Task: estimate the r²SCAN + spin-orbit coupling result for CaMn$_2$O$_6$ (C2/m).
Answer: magnetic anisotropy constant 0.15 MJ/m³ and magnetic anisotropy energy 0.048 meV per magnetic atom

Q: What does r²SCAN + spin-orbit coupling give for Y$_2$NbMnSi$_2$ (P$\bar{4}$m2)?
A: The magnetic anisotropy constant is 0.20 MJ/m³, the magnetic anisotropy energy is 0.15 meV per magnetic atom, the magnetic anisotropy field is 1.6 T, the magnetic hardness parameter is 1.55, the bound on the energy product is 21 kJ/m³ and the spin magnetisation is 0.32 T.